Computed values

Within DFT-PBEsol, Hf2RuCu [Fm-3m] (-0.8% uniaxial strain along [110]) is found to have a lowest q = 0 optical phonon frequency ν_opt (minus sign if imaginary) of 117.1 cm^-1.

Within DFT-HSE06, CsPbO6I [P312] is found to have a lowest q = 0 optical phonon frequency ν_opt (minus sign if imaginary) of 49.73 cm^-1.

Al2AgAu [P4/mmm] was studied in EAM (force field), where its lowest q = 0 optical phonon frequency ν_opt (minus sign if imaginary) equals 81.69 cm^-1.

Within vdW-DF-C09, SrCaSb [I4/mmm] is found to have a lowest q = 0 optical phonon frequency ν_opt (minus sign if imaginary) of 63.96 cm^-1.